Calculated properties

## fluorinated MgO(111), with 13.1 bridging F per nm², O atom (bonded to O and 3 Mg of the surface) of adsorbed atomic O, coverage 1.09 per nm²
HSE06 ΔSCF on r2SCAN+rVV10 geometries results
remark: its lab check passed, but had no case like this; a bond of the surface opens
O 1s binding energy (referenced to the vacuum level of the adsorbate-free surface, calibrated to one measured line): 538.84 eV
oxygen 1s core-electron binding energy shift (ΔCEBE) from the same level in the substrate: 2.18 eV

## unimolecular decomposition TiCl(OH)₃⁻ → Cl⁻ + Ti(OH)₃ in vacuum
ωB97M-V//ωB97X-D3(BJ) results
remark: not checked against measurements
energy of dissociation at 0 K: 1.76 eV

## the gas-phase reaction Nb(NtBu)(NEt2)3 → Nb(NtBu)(NHEt)(NEt2)2 + C2H4
transition-state theory on r2SCAN-D4//PBE0-D3(BJ) results
remark: not checked against measurements
log10[k∞(200 °C)/s⁻¹]: -15.7
log10[k∞(300 °C)/s⁻¹]: -10.6
log10[k∞(400 °C)/s⁻¹]: -7.0

## Pt2Si in I4/mmm, randomly placed Pt vacancies, 6.1 per 100 lattice sites, or 9% of the Pt sites
r2SCAN on PBEsol geometries results
remark: even the perfect host changes shape in PBEsol, so it may not keep this structure
Fermi-level DOS per atom: 0.28 states/(eV atom)

## K–Pb pair (neutral atoms, isolated), lowest-energy state found, with respect to the isolated atoms
scalar-relativistic Hartree-Fock results
remark: not checked against measurements; lacks spin-orbit coupling, which matters here
interatomic potential energy U(r) at r = 1.6 Å: 23.87 eV
interatomic potential energy U(r) at r = 1.8 Å: 12.74 eV
interatomic potential energy U(r) at r = 2 Å: 6.912 eV
interatomic potential energy U(r) at r = 2.2 Å: 3.592 eV
interatomic potential energy U(r) at r = 2.4 Å: 1.557 eV
interatomic potential energy U(r) at r = 2.6 Å: 0.347 eV

## nickel monoaluminide in Pm-3m, no. 221, point defect Oᵢ, preferred site before zero-point correction, O with 2 Al and 2 Ni as neighbors
DFT-r2SCAN results
QTAIM atomic charge q(O): -1.54 e
oxygen atomic volume V from Bader partitioning: 9.8 Å³

## vacuum-separated ZrO₂ (011) slab containing 16 cation planes and constructed from the non-centrosymmetric orthorhombic structure (space group Pca2_1), bulk polarization along c, pristine surfaces, named by the polarization of the unrelaxed slab
one-shot HSE06 on r2SCAN+rVV10 orbitals and geometries results
remark: not checked against measurements
relative energy of the parent bulk polymorph, referenced to bulk monoclinic P21/c: 62.4 meV per cation

## the gas-phase reaction Ir(MeCp)(chd) → Ir(chd) + MeCp, chd: 1,3-cyclohexadiene
ωB97M-V//PBE0-D3(BJ) results
remark: not checked against measurements
reaction enthalpy at 298 K: 528.4 kJ mol⁻¹

## transition state of carbon in-diffusion at the (100) surface of rhodium, carbon coverage 1.7 nm⁻², connecting the most favorable sites at most 2.15 Å and 2.15–4.3 Å beneath the surface
rev-vdW-DF2 results
C local-mode frequency, lower of two normal to the migration path, host frozen: 728 cm-1
frequency ν of the stiffer of the two C vibrations perpendicular to the diffusion path, host held fixed: 805 cm-1

## gas-phase reaction [B(OtBu)3]2 → 2 B(OtBu)3
PBE0-D3(BJ) results
remark: not checked against measurements; the dimer is a loose pair
dissociation enthalpy (T = 298 K): 26.8 kJ mol⁻¹
entropy of reaction at 298 K and 1 bar: 192 J/(mol K)

## ruthenium in P6₃/mmc, no. 194, point defect Pᵢ, lowest-energy site, P coordinated by 6 Ru, P from PH₃ with H₂ released
PBEsol on rescaled r2SCAN geometries results
remark: not checked against measurements; the small cell strains the interstitial, raising its energy
dissolution energy neglecting zero-point vibrations: 3.43 eV
impurity solution energy after r2SCAN zero-point correction: 3.29 eV

## amorphous InGaO_x (In/Ga = 1/2), O atom (neighbours Ga at 1.85 Å (which has 5 O), Ga at 1.93 Å (4 O), In at 2.09 Å (6 O); 3.81 Å from the defect) at interstitial H (charge -1; as H on metal; nearest metals In at 1.8 Å, Ga at 1.9 Å, Ga at 3.2 Å, In at 3.3 Å and Ga at 3.7 Å)
DFT-r2SCAN results
remark: such values missed their lab check; a learned potential made the glass; usually not the lowest form at this charge
C_Q (e²qQ/h) of ¹⁷O: 5.96 MHz
electric-field-gradient (EFG) asymmetry η: 0.36

## Gd-doped wurtzite AlN with Gd on 8.33% of cation sites, σ = 0, single SQS configuration, Al₄₄Gd₄N₄₈
DFT (LDA) results
remark: the same calculation in r2SCAN+rVV10 missed its lab check
ε_∞,⊥: 4.84
ε_∞ parallel to c: 5.02

## aqueous conversion of [Ga(OH)2(H2O)4]⁺ (octahedral, singlet) to [Ga(OH)2(H2O)2]⁺ (tetrahedral, singlet), H₂O(l) used to balance the equation
LC-ωPBE-D3(BJ)/SMD//B3LYP-D4 with no outer waters results
remark: not checked against measurements
standard Gibbs energy difference (products − reactants) at 25 °C: 0.8 kJ mol⁻¹

## OH-terminated wz-CoO(0001), 5.7 bridge-bonded OH per nm², a model for cobalt's native oxide, bis(ethylcyclopentadienyl)ruthenium adsorbed, lateral cell area: 1.40 nm²
HSE06-D3(BJ)//r2SCAN+rVV10 results
remark: not checked against measurements
molecular adsorption energy (negative if bound): -1.00 eV

## Ir substitutional at the Mo site of freestanding single-layer 2H-MoSe₂
r2SCAN+rVV10 results
remark: such values missed their lab check
(2+/+) charge transition level above the VBM: -0.32 eV
(2+/+) charge transition level below the CBM: 1.89 eV
ε(+2/+1) vs. vacuum: -5.90 eV
(+/0) charge transition level above the VBM: 0.59 eV
(+/0) charge transition level below the CBM: 0.98 eV
ε(+1/0) vs. vacuum: -4.99 eV

## gas-phase dissociative ionization e⁻ + MoO2Cl(NEt2) → MoO2(NEt2)⁺ + Cl + 2 e⁻
r2SCAN-D4//ωB97X-D3(BJ) results
remark: not checked against measurements
0 K thermochemical threshold energy: 12.15 eV

## ScAl in Pm-3m, no. 221, random substitution of scandium by aluminum, 6.1 defects per 100 lattice sites, i.e. 12% of the Sc sublattice, static lattice, directionally averaged
LDA + Kubo-Greenwood on PBEsol geometries results
remark: not checked against measurements; many defects may have changed form on relaxing; a cell changed shape, which a film might not allow
residual (zero-temperature) resistivity: 121 uOhm cm
residual electrical resistivity normalized by defect concentration: 20 μΩ cm per % of sites

## near-interfacial Al-on-In defect (H added) in Al₂O₃ (amorphous) on In₂O₃(001) (bixbyite), in bixbyite In₂O₃, 6.6 Å from interface 1
DFT-HSE06 results
remark: one site in one model; its depth differs with its charge; not checked against measurements
binding energy (positive if bound) relative to interstitial H 7.3 Å into the bixbyite In2O3 (Fermi level at the VBM of bixbyite In2O3): -0.25 eV

## gas-phase reaction Cr(vtms)(CO)5 → Cr(CO)5 + SiMe3(vinyl), vtms: vinyltrimethylsilane
a collision-limit estimate on CCSD(T)//PBE0-D3(BJ) results
remark: not checked against measurements; the program warned about an electronic state
log10 k_∞ (s⁻¹), upper bound, 200 °C: 5.4
log10 k_∞ (s⁻¹), upper bound, 300 °C: 7.9
log10 k_∞ (s⁻¹), upper bound, 400 °C: 9.7

## Si0.5Ge0.5(100)-(2×1), with one H on each dimer atom, etch step (*Si)2(*SiH)GeF + HF(g) + H2O(g) → (*Si)(*SiH)GeF2 + *SiH + H2O(g) (HF breaking the Ge-Si back bond, with H2O as the proton's relay), at a site where one Ge atom starts bonded to F at 1.76, Si at 2.40, Si at 2.41, Si at 2.45 Å, 1.22 nm² cell
r2SCAN+rVV10 results
remark: one random arrangement of the alloy; other bonds change too
ΔE_ZPE for the barrier measured from the adsorbed state: -0.13 eV
difference in zero-point vibrational energy between the transition state and the separated reactants: 0.04 eV
change in zero-point energy from the separated reactants to the separated products: 0.01 eV

## the gas-phase dissociation SiF2Br2 → SiFBr2 + F
B2GP-PLYP-D3(BJ)//ωB97X-D3(BJ) results
remark: not checked against measurements
BDE(0 K): 6.54 eV

## H-transfer step from adsorbed CH₂C(O)O to the Ir(111) surface, CH₂C(O)O* → CHC(O)O* + H*
optB88-vdW//rev-vdW-DF2 results
remark: the same calculation in rev-vdW-DF2 missed its lab check
E_a from the adsorbed reactant: 0.71 eV

## gaseous SiCl(NCMe), name: (acetonitrile)chlorosilicon
ωB97M-V//ωB97X-D3(BJ) results
remark: not checked against measurements
AIE: 5.94 eV